Formula & Symmetry & System & Functional & Remark & Result \\
\hline
Bi1 Li2 Nb1 O6 & No. 148 & neutral missing Li atom (VLi), supercell size: 40 atoms, reference: pure elements & PBE & doubtful: it includes the strain energy of another functional's geometry & formation energy E_f 5.07 eV \\
TaSn2S5Se & Cm & - & PBE+D3(BJ) & - & compression modulus 35 GPa \\
SnZnTe2 & R3m & - & LDA & doubtful: the gap is so narrow that the bands may be inverted & hole effective mass mh* harmonically averaged over directions 0.245 m0 \\
ordered Sn₀.₂₅Si₀.₂₅Ge₀.₅ & No. 115 & neutral Sn on the Ge site (SnGe), supercell size: 32 atoms, reference: pure elements & r2SCAN & - & formation energy E_f 0.30 eV \\
SnGeSeTe & Pmc21 & sheet, 2 layers & rev-vdW-DF2 & doubtful & cleavage energy Ecl 0.49 J/m2 \\
O4 Si1 Ti1 & No. 150 & - & optB86b-vdW & doubtful: it includes the strain energy of another functional's geometry & ΔHf -2.99 eV atom⁻¹ \\
Pt1 Si2 Ti1 & No. 31 & - & WC & - & calculated band-gap energy 0.00 eV \\
Ag2 Ba1 Hf1 O4 (010) & No. 12 & t_film = 5.1 Å & PBEsol & - & E_surf 0.76 J/m2 \\
In3Al2AsP4 & Cm & - & SevenNet-0 (machine-learned potential) & - & Voigt–Reuss–Hill shear modulus 29.14 GPa; Young's modulus (Voigt–Reuss–Hill average) 75.91 GPa; highest zone-center phonon frequency of the computed cell 392.9 1/cm; mixing energy relative to In₃Al₂As₅ and In₃Al₂P₅ in the Imm2 structure 4.435 meV atom⁻¹; νH 0.302; Vickers hardness (empirical model) 4.400 GPa \\
W2MoSi6 & Fmmm & (100) surface, 6.8 Å film & SevenNet-0 (machine-learned potential) & - & E_surf 1.32 J/m2 \\
C1 Ge2 Si2 Sn1 & No. 156 & P at the Ge position (PGe) (3-fold site), -2% biaxial strain in the (0001) plane (indexed on the ordered cell), 1 in 8 & PBEsol & - & lattice parameter a 3.716 Å; unit-cell parameter c 9.365 Å; average distance from the dopant site to its 3 nearest neighbors 2.292 Å; volumetric strain based on volume per atom -0.416 % \\
ordered Sn₀.₂Si₀.₃Ge₀.₅ & No. 5 & Ga at the Si position (GaSi) (site 1 of 2), 1/9 substitution & rev-vdW-DF2 & - & calculated occupied-unoccupied gap 0.000 eV \\